Computed values

At the HSE06 level, Ba2Ir2RhAuB4 [C222] shows a frequency of the lowest Γ-point optical mode (negative values denote imaginary frequencies) of 71.47 1/cm.
According to MACE-MPA-0+D3(BJ) (machine-learned potential), CsPbBr3 [R-3c] (+3% (0001) biaxial strain) has a frequency of the lowest Γ-point optical mode (negative values denote imaginary frequencies) of 12.76 1/cm.
As measured, CeO2 (Fm-3m) has an electronic permittivity of 5.31 (fluorite) and a refractive index of 2.42 (at 589 nm). According to r2SCAN, ceria (CeO2) has a frequency of the lowest Γ-point optical mode (negative values denote imaginary frequencies) of 267.4 1/cm, a mean clamped-ion dielectric constant of 6.935, an orientationally averaged refractive index in the long-wavelength limit of 2.633 and an optical birefringence (extraordinary minus ordinary) of 0.000.
According to HSE06, LaYInAl [F-43m] (keeping the LaYInZn lattice) has a frequency of the lowest Γ-point optical mode (negative values denote imaginary frequencies) of 126.1 1/cm.
According to PET-OMAD-S+D3(BJ) (machine-learned potential), Sn4HfS4Se6 [P3m1] (keeping the Sn4GeS4Se6 lattice) (remark: doubtful: it relaxed to a cell whose proportions differ from the given one's by over 8%) has a frequency of the lowest Γ-point optical mode (negative values denote imaginary frequencies) of 20.10 1/cm.
At the vdW-DF3-opt1 level, Ca2CuGa [Fm-3m] shows a frequency of the lowest Γ-point optical mode (negative values denote imaginary frequencies) of 73.20 1/cm.
According to r2SCAN, AcScTeO6 [P312] (uniaxially strained by +1% along [0001]) has a frequency of the lowest Γ-point optical mode (negative values denote imaginary frequencies) of 97.53 1/cm.
According to PBEsol, IrCuAl3 [I4mm] has a frequency of the lowest Γ-point optical mode (negative values denote imaginary frequencies) of 85.32 1/cm.